{"compound": "clean (010)-oriented NiSi surface (Pnma convention, b shorter than a and c)", "system": "surface Ni atom (bonded to 4 Si, and to Cl of the adsorbate; 0.1 Å above the adsorbate-free surface's top heavy atom) beside intact adsorbed BCl3, coverage 0.89 per nm²", "method": "RPBE ΔSCF on r2SCAN+rVV10 geometries", "remark": "its lab check passed, but had no case like this; the thin slab distorts; the surface is metastable, as it has a lower form; at best metastable, as a reacted form is lower", "Ni 2p3/2 BE shift from the substrate signal [eV]": -0.82}